Computed values

Formula	Symmetry	Case	Functional	Remark	Result
CdSc2S4	#227	carriers: electrons	PBEsol, with HSE06's band energies	-	electron mobility μ_e along the most favorable axis, from full electron–phonon matrix elements 180 cm² V⁻¹ s⁻¹; weighted electron mobility μ(m*_DOS/m_e)^(3/2) 31 cm² V⁻¹ s⁻¹; momentum relaxation time τ_m of electrons 34 fs; thermopower magnitude at an electron density of 10¹⁸ cm⁻³ from the same model 290 μV/K; acoustic phonon contribution to electron resistivity (to the nearest 5%) 0.00 %; electron density-of-states effective mass (HSE06) 0.30 mₑ
Zn3BeTe4	#121	carriers: both	PBEsol, with HSE06's band energies	-	electron mobility μ_e along the most favorable axis, from full electron–phonon matrix elements 570 cm² V⁻¹ s⁻¹; ab-plane electron mobility μ_e for tetragonal, trigonal or hexagonal symmetry 570 cm² V⁻¹ s⁻¹; electron mobility along the c axis of a tetragonal, trigonal or hexagonal crystal 470 cm² V⁻¹ s⁻¹; weighted electron mobility μ(m*_DOS/m_e)^(3/2) 82 cm² V⁻¹ s⁻¹; momentum relaxation time τ_m of electrons 67 fs; thermopower magnitude at an electron density of 10¹⁸ cm⁻³ from the same model 330 μV/K
Al5As3Se2S	#25	carriers: both	PBEsol, with HSE06's band energies	-	electron mobility μ_e along the most favorable axis, from full electron–phonon matrix elements 190 cm² V⁻¹ s⁻¹; weighted electron mobility μ(m*_DOS/m_e)^(3/2) 75 cm² V⁻¹ s⁻¹; momentum relaxation time τ_m of electrons 38 fs; thermopower magnitude at an electron density of 10¹⁸ cm⁻³ from the same model 400 μV/K; acoustic phonon contribution to electron resistivity (to the nearest 5%) 15 %; electron density-of-states effective mass (HSE06) 0.59 mₑ
SnGe2O6	P42/mnm	carriers: electrons	PBEsol, with HSE06's band energies	-	electron mobility μ_e along the most favorable axis, from full electron–phonon matrix elements 500 cm² V⁻¹ s⁻¹; ab-plane electron mobility μ_e for tetragonal, trigonal or hexagonal symmetry 350 cm² V⁻¹ s⁻¹; electron mobility along the c axis of a tetragonal, trigonal or hexagonal crystal 500 cm² V⁻¹ s⁻¹; weighted electron mobility μ(m*_DOS/m_e)^(3/2) 51 cm² V⁻¹ s⁻¹; momentum relaxation time τ_m of electrons 59 fs; thermopower magnitude at an electron density of 10¹⁸ cm⁻³ from the same model 270 μV/K
Cd2SnO4	Pbam	carriers: electrons	PBEsol, with HSE06's band energies	-	electron mobility μ_e along the most favorable axis, from full electron–phonon matrix elements 410 cm² V⁻¹ s⁻¹; weighted electron mobility μ(m*_DOS/m_e)^(3/2) 32 cm² V⁻¹ s⁻¹; momentum relaxation time τ_m of electrons 42 fs; thermopower magnitude at an electron density of 10¹⁸ cm⁻³ from the same model 240 μV/K; acoustic phonon contribution to electron resistivity (to the nearest 5%) 0.00 %; electron density-of-states effective mass (HSE06) 0.20 mₑ
BeSiP2	#122	carriers: electrons	PBEsol, with HSE06's band energies	-	electron mobility μ_e along the most favorable axis, from full electron–phonon matrix elements 560 cm² V⁻¹ s⁻¹; ab-plane electron mobility μ_e for tetragonal, trigonal or hexagonal symmetry 550 cm² V⁻¹ s⁻¹; electron mobility along the c axis of a tetragonal, trigonal or hexagonal crystal 560 cm² V⁻¹ s⁻¹; weighted electron mobility μ(m*_DOS/m_e)^(3/2) 470 cm² V⁻¹ s⁻¹; momentum relaxation time τ_m of electrons 110 fs; thermopower magnitude at an electron density of 10¹⁸ cm⁻³ from the same model 440 μV/K
K2PdO2	#71	-	PBEsol, with HSE06's band energies	not converged	electron mobility μ_e along the most favorable axis, from full electron–phonon matrix elements 3 cm² V⁻¹ s⁻¹
MgCdSe2	#33	carriers: electrons	PBEsol, with HSE06's band energies	-	electron mobility μ_e along the most favorable axis, from full electron–phonon matrix elements 350 cm² V⁻¹ s⁻¹; weighted electron mobility μ(m*_DOS/m_e)^(3/2) 26 cm² V⁻¹ s⁻¹; momentum relaxation time τ_m of electrons 37 fs; thermopower magnitude at an electron density of 10¹⁸ cm⁻³ from the same model 250 μV/K; acoustic phonon contribution to electron resistivity (to the nearest 5%) 5 %; electron density-of-states effective mass (HSE06) 0.18 mₑ